Ga1 N4 Sc2 Y1 (Pmm2), using the YIn2GaN4 cell parameters by hybrid DFT (HSE06) (remark: without LO-TO splitting) => ω_max(Γ) 620 1/cm
La4C3 (I-43d) by DFT (PBEsol) (remark: without LO-TO splitting) => ω_max(Γ) 421 1/cm